{"compound": "hydroxylated monoclinic-phase HfO₂(1̄11) at 2.3 terminal plus 2.3 bridging OH per nm²", "system": "reaction O-H* + BH3 → O-BH2* + H2 (first ligand exchange), 1.31 nm² surface cell", "method": "HSE06-D3(BJ)//r2SCAN+rVV10", "remark": "r2SCAN+rVV10 missed its lab check on barriers; other bonds change too", "activation energy from the adsorbed state [eV]": 0.89, "energy of the transition state with respect to the infinitely separated reactants [eV]": -1.22, "reverse energy barrier from the product state before desorption [eV]": 1.21}
{"compound": "rutile germanium dioxide", "space_group": "P4₂/mnm", "system": "vanadium incorporated on the germanium sublattice, charge -1, spin 1, about D2h symmetry, nucleus: Ge with 6 O at 1.85 to 1.93 Å, 3.42 Å from the atom with the most spin, mean of 4 alike", "method": "PBEsol on HSE06 geometries", "germanium-73 quadrupole coupling constant (QCC) [MHz]": 10.4, "local spin population from Voronoi analysis [electrons]": 0.005}
{"compound": "sapphire (alumina)", "system": "F_{O}–Cl_{O} center, charge -1, spin 1/2, about C1 symmetry, nucleus: O with 4 Al at 1.79 to 2.02 Å, 2.67 Å from the atom with the most spin", "method": "DD-PBE0 on HSE06 geometries", "remark": "this charge is never the stable one", "¹⁷O isotropic hyperfine coupling constant [MHz]": -95.1, "uniaxial hyperfine constant b of the oxygen-17 nucleus (A∥ = a + 2b) [MHz]": -10.8, "oxygen-17 quadrupole coupling constant (QCC) [MHz]": 2.55, "local spin population from Voronoi analysis [electrons]": 0.080}
{"compound": "beta-Si₃N₄ (0001) (clean surface)", "system": "reacted CHF3 (split into CHF (on N) and 2 × F (on Si)), coverage 0.67 × 10¹⁴ cm⁻²", "method": "r2SCAN on r2SCAN+rVV10 geometries", "remark": "the surface is metastable, as it has a lower form; other products may be lower", "ΔVL on adsorption with respect to the adsorbate-free substrate [eV]": -0.01}
{"compound": "Re at the Σ3 (111)[1-10] symmetric tilt grain boundary in fcc Cu", "system": "substituting for Cu 2.1 Å from the boundary plane, one solute atom per 0.66 nm²", "method": "DFT-r2SCAN", "remark": "this method missed its lab check", "ΔE_seg (bulk Cu substitutional reference, negative = exothermic segregation) [eV]": 0.00}
{"compound": "amorphous InGaZnO_x (In/Ga/Zn molar ratio 3/1/1)", "system": "Zn atom (bonded to 4 O; 3.11 Å from the defect) at an O vacancy (charge +2; the missing O was bonded to 2 In and 2 Zn; nearest metals In at 2.0 Å, In at 2.2 Å, Zn at 2.6 Å, Zn at 2.9 Å and Zn at 3.1 Å)", "method": "LAK on r2SCAN geometries", "remark": "such values missed their lab check; a learned potential made the glass; includes a lasting rearrangement of the glass", "⁶⁷Zn quadrupole coupling C_Q (eQV_zz/h) [MHz]": -10.4}
{"compound": "a-GaZnO (Ga:Zn = 5:1)", "system": "O atom (bonded to 3 Ga; 2.85 Å from the defect) at an O vacancy (charge 0; the missing O was bonded to 3 Ga; nearest metals Ga at 1.5 Å, Ga at 1.5 Å, Ga at 2.0 Å, Ga at 3.2 Å and Zn at 3.3 Å)", "method": "HSE06 on r2SCAN geometries", "remark": "such values missed their lab check; a learned potential made the glass", "NQCC C_Q for ¹⁷O [MHz]": 6.29}
{"compound": "Si vacancy near the interface of SiO₂ on the polar faces of 4H-SiC (model 3)", "system": "3.2 Å into 4H-SiC from interface 1 (Si face, (0001), 4H-SiC/SiO₂), site bonded to 4 C", "method": "DFT-HSE06", "remark": "one site in one model; this method missed its lab check", "E_vert(-1 → -2) − E_V in 4H-SiC [eV]": 2.45, "ionic relaxation energy in charge state -2 after a vertical transition from charge state -1 [eV]": 0.47, "E_vert(-2 → -1) − E_V in 4H-SiC [eV]": 1.67, "ionic relaxation energy in charge state -1 after a vertical transition from charge state -2 [eV]": 0.30, "ΔQ (-1/-2) [amu^½ Å]": 1.2}
{"compound": "reaction CoCp2* → Co(Cp)* + (Cp)* on Co/Si-terminated CoSi(100) precovered with 10.2 H per nm²", "system": "1.56 nm² surface supercell", "method": "harmonic transition-state theory on rev-vdW-DF2", "remark": "this method missed its lab check on clean surfaces' barriers; includes a transfer of charge that depends on the cell, and is probably overstated; a lower path may have been missed; DFT didn't follow the whole path; may be too fast, as any rise to the separated fragments isn't counted", "base-10 logarithm of the forward reaction rate constant in s⁻¹ at 200 °C": -2.8, "base-10 logarithm of the forward reaction rate constant in s⁻¹ at 300 °C": -0.1, "base-10 logarithm of the forward reaction rate constant in s⁻¹ at 400 °C": 1.8}
{"compound": "aqueous reaction of HF with GeF₃-NH₂ (a model cluster for the oxidised surface of germanium nitride) that breaks the Ge–N bond", "system": "explicit solvation by 3 further H2O, 1 mol dm⁻³ etchant, associative mechanism as an alternative to the lowest route found", "method": "r2SCAN-D4/SMD//B3LYP-D4", "remark": "this method missed its lab check", "ΔG‡(25 °C, largest rise from reactants or any earlier minimum) [kJ/mol]": 88.9}
{"compound": "bare Mo(110)", "system": "band of the up-and-down vibration of H bonded to three Mo (mixed with the in-plane vibration of H bonded to three Mo; one mode per cell) at the reacting site after the step AlHMe2 → AlMe2* + H*, 1.1 nm² cell", "method": "r2SCAN+rVV10", "remark": "such values missed their lab check in r2SCAN+rVV10; the product may have lower forms", "vibrational frequency in the harmonic approximation [cm-1]": 1249, "harmonic freq. (deuterated, H → D) [cm-1]": 887}
{"compound": "TS1 structure for attack of HCl on ScF₂(H₂O)-NHSc(OH)₂(H₂O) (a molecular model of ScN) leading to Sc–N cleavage in water", "system": "3 further explicit waters, etchant at 1 mol/L, its parts already together, a path on which the metal first binds the new group; at this point: Sc-Cl forms", "method": "B3LYP-D4/C-PCM", "distance between the central Sc and the leaving N [Å]": 2.194, "magnitude of the imaginary wavenumber [cm-1]": 77, "scandium–chlorine separation along the forming bond [Å]": 3.193, "forming bond–leaving group bond angle [deg]": 78}
{"compound": "surface reaction Ti(CH₃)(ads) + H(ads) → Ti(ads) + CH₄(ads) on Ti₅Si₃(0001), Si/Ti-terminated", "method": "harmonic transition-state theory on rev-vdW-DF2", "remark": "this method missed its lab check on barriers; the program warned about an electronic state; the saddle is only one stage's, and another may be higher; DFT didn't follow the whole path", "log10 of the forward rate coefficient in s⁻¹ per surface site at 200 °C, for unit coverages of the reactants": -4.4, "log10 of the forward rate coefficient in s⁻¹ per surface site at 300 °C, for unit coverages of the reactants": -1.3, "log10 of the forward rate coefficient in s⁻¹ per surface site at 400 °C, for unit coverages of the reactants": 0.9, "log10 of the reverse rate coefficient in s⁻¹ per surface site at 300 °C, for unit coverages of the reacting species": 9.9}
{"compound": "near-interface Zn_Si in a-SiO₂/a-InGaZnO₄ (model 2)", "system": "distance to interface 2 = 5.7 Å, in a-SiO₂, O coordination number 4", "method": "TASK", "remark": "one site in one model; the same calculation in HSE06 missed its lab check", "-1/-2 trap level above the valence band edge of amorphous InGaZnO₄ [eV]": 1.11}
{"compound": "Si-Si bond breaking by HF in the presence of H₃O⁺ in water for silicon modeled as a SiH(OH)₂-SiH₃ cluster", "system": "associative mechanism, 3 additional explicit waters, preformed etchant complex at 1 mol/L", "method": "ωB97M-V/C-PCM//B3LYP-D4", "remark": "this method missed its lab check", "relative Gibbs energy of the pre-reactive complex (25 °C, separated reactants as zero) [kJ/mol]": 15.5, "Gibbs free energy of the first transition state (Si-F bond formation and 2 H transfers) relative to the separated reactants at 25 °C [kJ/mol]": 83.7, "free-energy difference at 25 °C (first intermediate, an adduct, minus separated reactants) [kJ/mol]": 56.3, "G(TS2) − G(separated reactants) for the Si–Si bond-breaking step at 25 °C [kJ/mol]": 124.1, "second-intermediate free energy referenced to the free reactants (bond broken, entering group bonded to the centre, 25 °C) [kJ/mol]": 97.9, "G(product complex) − G(separated reactants) at 25 °C [kJ/mol]": -115.7}
{"compound": "reaction MoCl₅* + SiCl₃* → MoCl₄* + SiCl₄* on Mo/Si-terminated tetragonal MoSi₂(110)", "method": "harmonic transition-state theory on optB88-vdW//rev-vdW-DF2", "remark": "the same calculation in rev-vdW-DF2 missed its lab check on barriers", "log10 of the forward rate coefficient in s⁻¹ per surface site at 200 °C, for unit coverages of the reactants": 5.6, "log10 of the forward rate coefficient in s⁻¹ per surface site at 300 °C, for unit coverages of the reactants": 6.9, "log10 of the forward rate coefficient in s⁻¹ per surface site at 400 °C, for unit coverages of the reactants": 7.9, "log10 of the reverse rate coefficient in s⁻¹ per surface site at 300 °C, for unit coverages of the reacting species": 5.6}
{"compound": "a-InZnO (In:Zn = 1:2)", "system": "O atom (bonded to 4 Zn at 1.93 to 2.00 Å), defect-free, melt-quenched sample 3", "method": "r2SCAN with semicore states", "remark": "such values missed their lab check; a learned potential made the glass; the sign means little, as η is near 1", "NQCC C_Q for ¹⁷O [MHz]": 1.99}
{"compound": "bilayer of H-MoSTe (S-Mo-Te from the bottom) on H-MoSTe (Te-Mo-S from the bottom) in AbA BaB stacking", "system": "stacking notation starts at the bottom, capitals mark anions", "method": "rev-vdW-DF2 with spin-orbit coupling", "remark": "not checked against measurements", "vacuum-aligned VBM at Γ (upper-side vacuum) [eV]": -3.924, "fraction of the VBM probability density in layer 1 from the bottom [%]": 50, "fraction of the VBM probability density in layer 2 from the bottom [%]": 50, "E_C − E_vac,top at 0.56 of the Γ→K path [eV]": -3.591, "proportion of the conduction-band-edge state localised in layer 1 from the bottom [%]": 50, "proportion of the conduction-band-edge state localised in layer 2 from the bottom [%]": 50}
{"compound": "a-InZnO (In:Zn = 1:1)", "system": "In atom (bonded to 5 O; 3.39 Å from the defect) at an O vacancy with one H 3.6 Å away (charge -1; as H on metal; the missing O was bonded to 1 In and 3 Zn; the metals nearest to the vacant site are In at 2.0 Å, Zn at 2.1 Å, In at 2.4 Å, In at 2.6 Å and Zn at 3.1 Å)", "method": "LAK on r2SCAN geometries", "remark": "such values missed their lab check, which had only other elements; a learned potential made the glass; it may ionize in a larger cell; metals trap two of the electrons, and in HSE06 such forms are almost never as stable as charge +1", "C_Q (e²qQ/h) of ¹¹⁵In [MHz]": 242}
{"compound": "an extra Mo atom in amorphous MgAl2O4", "system": "charge 0, mean over cells", "method": "DFT-r2SCAN", "remark": "not checked against measurements; a learned potential made the glass; charge or spin leaves the guest in some cells; an electronic state is unsure; a lower path may be missing", "ΔE‡ for 10 Å migration from the lowest-energy site [eV]": 3.41}
{"compound": "reaction TiCpCl* → Ti(Cp)* + Cl* on Si/Ti-terminated C54-TiSi2(131) (axes a < b < c)", "method": "optB88-vdW//rev-vdW-DF2", "remark": "this method puts whole depositions too far uphill", "reaction energy with each species adsorbed separately [eV]": 0.76}
{"compound": "Al₃O₃N in non-crystalline form", "system": "reaction Al-N + H2 → Al-H + H-N of one molecule with one Al-N bond, at a representative 1.89 Å Al–N bond, with the attacked Al coordinated by 1 O and 3 N, and the leaving N by 4 Al at 82°, 88° and 114° to that bond", "method": "r2SCAN+rVV10", "remark": "this method missed its lab check on reaction energies; a learned potential made the glass; other bonds change too; the search is unsure in glasses with a metal; the attacked bond doesn't fully break", "reaction free energy ΔG (T = 25 °C, p = 1 bar for each gas) [eV]": 2.17, "reaction free energy ΔG (T = 400 °C, p = 1 bar for each gas) [eV]": 2.67, "reaction free energy ΔG (T = 900 °C, p = 1 bar for each gas) [eV]": 3.36}
{"compound": "Ge in fcc Ir at the Σ = 11 symmetric tilt boundary, GB plane (113), rotation axis [11̄0]", "system": "one impurity atom per 0.86 nm²", "method": "DFT-r2SCAN", "remark": "this method missed its lab check", "lowest segregation energy, referenced to a substitutional site in bulk Ir (negative values favour segregation) [eV]": -0.57}
{"compound": "polar o-HfO₂ with 12.5% of the cations replaced by Y and 3.12% of the O sites left vacant as compensation", "system": "on a (001) polar-phase template at +2% epitaxial strain, in its own energetically favored orientation, one Hf₂₈Y₄O₆₂ quasirandom configuration", "method": "DFT-r2SCAN", "remark": "not checked against measurements", "calculated bandgap (counting any defect levels) [eV]": 4.34}